Calculated properties

HSE06 hybrid DFT predicts that MoS2 (molybdenum disulfide) (P-6m2, no. 187) has a theoretical energy band gap of 1.76 eV.

HSE06 hybrid DFT predicts that PtSnS3 (R-3, no. 148) has a theoretical energy band gap of 0.47 eV.

r2SCAN meta-GGA predicts that the (120) face of Ir2SnSb (Pmc2_1, no. 26) has a surface energy of 1.48 J/m^2.

r2SCAN meta-GGA predicts that CaPrSe2 (P4/mmm) (spin-orbit: if heavy) has a r2SCAN resistivity of a square wire of width 8 nm at 300 K, including any spin-orbit correction of 38.8 micro-ohm cm.

r²SCAN, for the best-conducting or the mean polarisation predicts that Cu14Zn9Si3 (R3m, no. 160) has a lowest plasmon energy (best-conducting or mean polarization) of 14.59 eV.

r²SCAN, from the Fermi surface predicts that Lu5CN4 (I4/m) has a directionally averaged Drude plasma energy of 3.21 eV.

r2SCAN meta-GGA gives YZnGa2 (Cmcm, no. 63) a modulus of elasticity in shear of 53 GPa and an elastic modulus (E) of 131 GPa.

r2SCAN meta-GGA gives NaBa2SrTi2Ta2O12 (P-4m2, no. 115) a net magnetization of 0.00 μB/atom.

r2SCAN meta-GGA predicts that K2NaAu2 (P42/mnm) has a phonon-limited resistivity at 300 K along the most conductive direction (r2SCAN) of 26.30 micro-ohm cm, a maximum-to-minimum directional resistivity ratio from the r²SCAN functional of 2.95, an electrical resistivity due to phonon scattering at 77 K, calculated with Ziman's formula and the r2SCAN functional of 11.04 micro-ohm cm, a phonon-limited (1/ρ)(dρ/dT) at T = 300 K from r2SCAN of 0.338 % per K, an electron transport lifetime τ_tr at 300 K (Drude model, r2SCAN) of 18.0 fs and a r2SCAN plasma frequency of 2.40 eV.

r2SCAN meta-GGA predicts that the (02-27) face of Nb3Mo4 (R-3m, no. 166) has a surface energy of 3.31 J/m^2.

r2SCAN meta-GGA predicts that the (100) face of spinel cadmium aluminate (Fd-3m, no. 227) (remark: may be polar) has a surface energy of 1.84 J/m^2.

r2SCAN meta-GGA predicts that Zr2TiO6 (P2_1/c, no. 14) has a B_0 of 185 GPa.

HSE06 hybrid DFT predicts that SiC3 (P4_2/nmc, no. 137) has a theoretical minimum direct energy gap of 2.40 eV.

r2SCAN meta-GGA predicts that GaRuO4 (P21/c) has a Λ_50 at 300 K (phonon BTE, r2SCAN) of 55.0 nm, a 4-phonon to total scattering rate ratio for heat-carrying modes (phonon BTE, r2SCAN, 300 K) of 4.0 % and a lattice heat conductivity over linear thermal expansivity (λ_lat/α) at 300 K with the r2SCAN functional of 3.23 MW/m.

DFT (PBEsol) predicts that TiTa2Re2 (I4/mmm, no. 139) has a modulus of elasticity in shear of 122 GPa and an elastic modulus (E) of 317 GPa.

r²SCANh predicts that Mn3Ti2SnO12 (Cmm2, no. 35) has a theoretical minimum direct energy gap of 1.87 eV, a ρ_calc of 5.28 g cm⁻³ and an energy relative to the most stable decomposition products of 43 meV per atom.